First-principles data

When substitutional Au adjacent to a Na interstitial defect in diamond cubic elemental silicon (net magnetization 0 μB (q = 0), 1 μB (q = -1), metastable geometry for q = 0) is calculated with HISS (remark: the spin is unsure; a lower electronic state was found; other motions may carry the capture; the carrier changes its orbital on the way; such barriers missed their lab check, and real ones can be far lower), the Marcus capture barrier (hole capture at charge -1) is 0.61 eV.

We ran DFT (r2SCAN) on a substitutional Ca impurity at the Ga site adjacent to a vacancy on the Ga sublattice in beta-gallia (#12) (Ga sites with 4 O ligands, mean bond length 1.84 Å, and 6 O ligands, mean bond length 2.00 Å, net spin moment 1 μB when the charge is -1 and 0 μB when it is -2) (remark: one charge is never the lowest (negative U); the carrier changes its orbital on the way; the host also self-traps holes; such barriers missed their lab check, and real ones can be far lower) and found that its Marcus capture barrier (hole capture at charge -2) is 0.01 eV.

When Tc on Ti's site in rutile TiO2 (P42/mnm) (net spin 3 μB at charge 0 and 2 μB at charge -1) is calculated with hybrid DFT (HSE06) (remark: depends on the cell's size; the host also self-traps holes; from an extrapolated curve; such barriers missed their lab check, and real ones can be far lower), the Marcus capture barrier (hole capture at charge -1) is 1.25 eV.

We ran DFT (r2SCAN) on a substitutional F impurity at the O site adjacent to a H interstitial defect in α-aluminium oxide (net magnetization 1 μB (q = -1), 0 μB (q = -2), metastable geometry for q = -1) (remark: one charge is never the lowest (negative U); it has rearranged away from the named sites; from an extrapolated curve; such barriers missed their lab check, and real ones can be far lower) and found that its Marcus capture barrier (electron capture at charge -1) is 0.22 eV and its Marcus capture barrier (hole capture at charge -2) is 2.39 eV.

We ran HISS on a substitutional Mg impurity at the Si site adjacent to a substitutional P impurity at the C site in 4H-carborundum (on the quasi-cubic site of C and the quasi-cubic site of Si, net spin 2 μB at charge +1 and 1 μB at charge 0) (remark: the spin is unsure; such barriers missed their lab check, and real ones can be far lower) and found that its Marcus capture barrier (hole capture at charge 0) is 0.03 eV.